{"formula": "pristine W(110)", "case": "full inhibitor layer of FC6H4NH2 (bound by FC6H4NH2 → C6H5NF* + ½ H2), 1.48 nm² surface unit cell, packing density 2.7 molecules/nm²", "xc": "RPBE//r2SCAN+rVV10", "remark": "r2SCAN+rVV10 missed its lab check on layers' densities and losses", "average energy change of the reaction per molecule [eV]": -0.25, "adsorption reaction energy of the weakest-bound molecule in the layer (negative = exothermic) [eV]": 0.19}